Calculated properties

CsPtHCl6 (P1) / r2SCAN+rVV10 / nearest neighbours (H–Cl): 1.45 Å / nearest neighbours (Pt–Cl): 2.32 Å / nearest neighbours (Cs–Cl): 3.42 Å
Nb9Mn2Ge8 (Pnma, orthorhombic) / r2SCAN / nearest neighbours (Mn–Ge): 2.55 Å / nearest neighbours (Nb–Ge): 2.61 Å / nearest neighbours (Nb–Nb): 2.61 Å